First-principles data

With HISS, we obtain for F on O's site next to a vacancy of O in alpha-quartz SiO2 (P3221) (net spin 0 μB at charge +3 and 1 μB at charge +2, in a metastable form at charge +2) (remark: one charge is never the lowest (negative U); the pair isn't bound at some charges; an unsure charge correction; one vibration describes it poorly; from an extrapolated curve; such values missed their lab check) a Huang Rhys factor (charge +2, from the geometry of charge +3) of 200.